{"compound": "Cu3MgSi4O12", "space_group": "P2/m", "method": "r²SCAN+U", "rigidity modulus [GPa]": 33, "E [GPa]": 80}
{"compound": "silver gallium disulfide (AgGaS2)", "space_group": "P3m1", "method": "DFT (r2SCAN)", "rigidity modulus [GPa]": 21, "E [GPa]": 59, "experimental value": "AgGaS2 (I-42d): shear modulus = 19 GPa, Young's modulus = 52 GPa"}
{"compound": "FeCoP", "space_group": "P-62m", "method": "DFT (r2SCAN)", "rigidity modulus [GPa]": 109, "E [GPa]": 278}
{"compound": "Na2Mg3F8", "space_group": "C2/m", "method": "DFT (r2SCAN)", "rigidity modulus [GPa]": 25, "E [GPa]": 65}
{"compound": "monoclinic silver antimony disulfide", "space_group": "C2/c", "method": "DFT (r2SCAN)", "rigidity modulus [GPa]": 11, "E [GPa]": 29}
{"compound": "SnP2S6", "space_group": "R3", "method": "DFT (r2SCAN)", "rigidity modulus [GPa]": 12, "E [GPa]": 30}
{"compound": "Ti2Fe2GaC3", "space_group": "P63/mmc", "method": "DFT (PBEsol)", "rigidity modulus [GPa]": 104, "E [GPa]": 269}
{"compound": "Mg3FeRu3Sb2TeO20", "space_group": "Cmm2", "method": "DFT (r2SCAN)", "rigidity modulus [GPa]": 89, "E [GPa]": 228}